Calculated properties

compound; space group; case; method; remark; result
GaN; -; Be–O complex (Be_Ga–O_N), charge 0, atom: O with 3 Ga at 1.95 Å and 1 Be at 2.34 Å, part of the defect; DFT-r2SCAN; -; ground-state partial charge on oxygen from Bader analysis -1.33 e
H-terminated Ge(100)-(2×1) (one H per dimer atom); -; "O atom (in O2; bonded to O, and to Ge of the surface; one of 2 alike) of reacted O2 (inserted into a surface Ge-Ge bond), at a coverage of 0.78/nm²"; r²SCAN on r²SCAN+rVV10 geometries; other products may be lower; "Bader effective charge of oxygen in the ground state -0.62 e; peak-to-peak variation of the initial-state oxygen 1s shift among like atoms 0.10 eV"
MgO; -; B–Ga complex (B_Mg–Ga_Mg), charge 0, atom: O with 1 B at 1.38 Å and 3 Mg at 2.02 to 2.25 Å, 1.4 Å from the defect; DFT-r2SCAN; -; "ground-state partial charge on oxygen from Bader analysis -1.65 e; shift in the QTAIM atomic charge of O from its value in the defect-free crystal 0.02 e"
OH-terminated m-HfO2(-111) (terminal OH: 2.3 nm⁻², bridging OH: 2.3 nm⁻²); -; "O atom (bonded to S, and to Hf of the surface; one of 2 alike) of intact adsorbed SO2, at a coverage of 0.76/nm²"; r²SCAN on r²SCAN+rVV10 geometries; -; "Bader effective charge of oxygen in the ground state -1.31 e; q_Bader(O) with the core hole (hole charge included) -0.75 e; Bader electron gain ΔN of the adsorbate in response to core ionization (overestimates the transferred charge) 0.30"
clean NiSi(010) (Pnma setting, b the shortest axis); -; O atom (bonded to C, and to Si of the surface) of intact adsorbed dicobalt hexacarbonyl tert-butylacetylene, at a coverage of 0.44/nm²; r²SCAN on r²SCAN+rVV10 geometries; "the thin slab distorts; the surface is metastable, as it has a lower form; partly dissociated, with a bond stretched by over 18%; a bond of the surface opens"; "Bader effective charge of oxygen in the ground state -1.39 e; q_Bader(O) with the core hole (hole charge included) -0.87 e; Bader electron gain ΔN of the adsorbate in response to core ionization (overestimates the transferred charge) 0.70"
baddeleyite (ZrO2); -; F–Sc complex (F_O–Sc_Zr), q = 0, 3-fold coordinated O site, host O–Zr bond lengths 2.05–2.16 Å; DFT-r2SCAN; -; "2-atom average of the O net atomic charge (Bader) at 3.2 Å from the defect center -1.33 e; q_Bader(O) for one atom 3.3 Å from the defect center -1.36 e; q_Bader(O) for one atom 3.5 Å from the defect center -1.36 e; 2-atom average of the O net atomic charge (Bader) at 3.6 Å from the defect center -1.31 e; q_Bader(O) for one atom 3.7 Å from the defect center -1.36 e; q_Bader(O) for one atom 4.8 Å from the defect center -1.35 e"
ordered Hf0.5Zr0.5O2; #7; Al–La complex (Al_Hf–La_Zr), polar orthorhombic phase, Hf and Zr in alternate (001) planes, charge -2, atom: O with 1 Al at 1.82 Å, 1 Hf at 2.04 Å and 1 La at 2.43 Å, 1.8 Å from the defect; DFT-r2SCAN; -; "ground-state partial charge on oxygen from Bader analysis -1.44 e; shift in the QTAIM atomic charge of O from its value in the defect-free crystal -0.12 e"
hydroxylated (0001) surface of wurtzite ZnO with 5.6 bridging OH groups per nm²; -; "surface O atom (bonded to H and Zn, and to Ga of the adsorbate; 0.6 Å above the adsorbate-free surface's top heavy atom) beside the adsorbed product of the step O-H* + Ga(NMe2)3 → O-Ga(NMe2)2* + HNMe2, at a coverage of 0.92/nm²"; r²SCAN on r²SCAN+rVV10 geometries; "the slab has an unscreened polarization field; the product may have lower forms"; "Bader effective charge of oxygen in the ground state -1.28 e; q_Bader(O) with the core hole (hole charge included) -0.82 e"